DFT results

formula	space group	method	E_form [eV/atom]
KCuZrF7	Cmcm	r²SCAN	-3.2
tetragonal BaRhSi	No. 129	r²SCAN	-0.9
Mg2GaB2	R-3m	r²SCAN	-0.1
tetragonal CsFeF4	No. 123	r²SCAN+U	-2.8